* ZnSb2O4 (#135), (1 1 0) surface: r2SCAN meta-GGA surface energy 0.26 J m⁻²
* Hg2SnS4 (#121): r2SCAN+rVV10 atomic volume 25.9 A^3/atom
* Ag2HgSiS4 (#121): DD-RSH-CAM with spin-orbit coupling calculated E_g^dir − E_g (DD-RSH-CAM) 0.20 eV
* Mn7Pd9 (#139): Meep, on r2SCAN wire-grid polarisation extinction ratio for 248 nm light 19.9 dB, transmission of the wire grid at 248 nm 45 %
* Sr3MgGeN4 (Pnna): r2SCAN meta-GGA net spin moment 0.00 μB per atom
* ZnGa2 (Fddd): r2SCAN+rVV10 atomic volume 16.6 A^3/atom
* Rb2MoO4 (#12): r2SCAN meta-GGA net spin moment 0.00 μB per atom
* PrSbTe (#129): GGA-PBEsol bulk modulus B_0 64 GPa
* Ti2NbO (#65): r2SCAN with the coupling to phonons linear specific heat coefficient at the r2SCAN level 5.11 mJ/(mol K²)
* Ga5As3Te3 (#8): r2SCAN meta-GGA shear modulus G 33 GPa, E 80 GPa
* ordered CuIn0.5Ga0.5Te2 (#82): AMSET without the carriers' screening of phonons (r2SCAN's bands fitted to HSE06's, with spin-orbit coupling) Seebeck coefficient calculated with AMSET at 600 K and an electron concentration of 10¹⁹ cm⁻³ -137 uV/K, electron POP scattering rate at 600 K (undoped crystal) 17.5 per ps
* ordered Cd0.5Zn0.5Te0.5S0.5 (#160), (11-20) surface: r2SCAN meta-GGA surface energy 0.04 J m⁻²
* ordered Mg0.5Cd0.5Zr (#99): r2SCAN meta-GGA (remark: the magnetic order is undecided) maximum on-site magnetic moment 0.05 Bohr magnetons, volume magnetization μ_0M 0.02 T, magnitude of the spin polarisation of the Fermi-level density of states 2 %, energy advantage of parallel spin alignment over the best alternative arrangement 0.0 meV per magnetic atom
* Hf2GaC (#194), (10-10) surface: r2SCAN+rVV10 surface energy 2.21 J m⁻²
* HfGe2O6 (#136): HSE06 hybrid DFT ε_inf 4.02, lowest zone-center optical phonon frequency 75 cm⁻¹, max. Gamma-point phonon frequency (incl. LO/TO splitting) 863 cm⁻¹
* TiV2MoZn2C2 (#156): r2SCAN meta-GGA calculated band-gap energy 0.00 eV
* MgMn2 (P63/mmc), double counting: fixed, bands: r2scan, kelvin: 600, wavelength: 5000: r2SCAN+DMFT at 600 K with a fixed double counting, paramagnetic, from the conductivity under 0.5 eV DMFT plasma frequency from the optical conductivity below 0.5 eV 3.82 eV
* monoclinic AlNbO4 (C2/m), temperature: 300, mass of: Nb, mass: 27.0: Boltzmann equation in r2SCAN, with Nb's mass set to 27 r2SCAN Boltzmann-transport lattice thermal conductivity κ_lat at room temperature, averaged over x, y and z, with the mass of one element artificially changed 18.65 W/mK, largest eigenvalue of κ_lat (r2SCAN, phonon BTE, T = 300 K, one element's mass altered) 20.41 W/mK, smallest principal component of the lattice thermal conductivity tensor at room temperature from the Boltzmann transport equation with r²SCAN and a modified mass for one element 16.43 W/mK, r2SCAN-BTE phonon thermal conductivity anisotropy factor (highest/lowest direction) at room temperature after changing the atomic mass of one element 1.24, isotopically pure average lattice thermal conductivity at room temperature (r2SCAN, BTE, one element's mass changed) 18.68 W/mK, r²SCAN BTE mode-averaged phonon linewidth normalized by frequency at room temperature with mass substitution on one element 1.23 %
* HgGaSbTe (#160): HSEsol calculated band-gap energy 0.26 eV
* Mg7Pt2Au2 (#44): r2SCAN meta-GGA atomic volume 18.2 A^3/atom
* Mg2MnPd6 (P42/mnm): r2SCAN, with independent particles optical constant k of the film at 365 nm 2.57, thin-film refractive index (n) at λ = 365 nm 1.82
* SrMgIn3 (#119): isotropic Eliashberg theory in r2SCAN T_c (isotropic Migdal–Eliashberg) 0.0 K
* Ni3(O2)4 (#148): r2SCAN meta-GGA net spin moment 0.11 μB per atom
* ordered Mg0.5Cd0.5O (#166): HSE06 with spin-orbit coupling where it matters, over all directions CBM effective mass 0.27 m_0